First-principles data

transition-state theory on r²SCAN+rVV10 (no better than guessing on published processes) run on clean Cu(111) vs. amorphous SiO₂ with 4.1 OH/nm², initial uptake of HfCl4 after the inhibitor butylphosphonic acid (100 Pa; a full layer wherever it stays), precursor pressure of 10 Pa (remark: this method missed its lab check on sticking probabilities; first steps on ideal surfaces, not a film's selectivity; one patch of a glass that a learned potential made; the limits are for a further step that takes 1 s or no time; the slab has a lower form; this approach missed its lab check on selectivity; uptake on Cu(111) is rough; uptake on SiO2 may be too high) finished: lower limit of log10 of the uptake-rate ratio Cu(111)/SiO₂ at 150 °C = -15.8, lower limit of log10 of the uptake-rate ratio Cu(111)/SiO₂ at 250 °C = -16.0, lower limit of log10 of the uptake-rate ratio Cu(111)/SiO₂ at 350 °C = -16.1, upper bound on log10 of the uptake-rate ratio, Cu(111) to SiO₂, at 150 °C = -8.9, upper bound on log10 of the uptake-rate ratio, Cu(111) to SiO₂, at 250 °C = -7.9, upper bound on log10 of the uptake-rate ratio, Cu(111) to SiO₂, at 350 °C = -7.2